Calculated properties

| Crystal | Symmetry | Functional | Remark | Relative energy E_rel (reference: P-6m2 structure) [meV per atom] |
|---|---|---|---|---|
| GaTe | R3m | DFT-r2SCAN | doubtful: it includes the strain energy of another functional's geometry | -1.02 |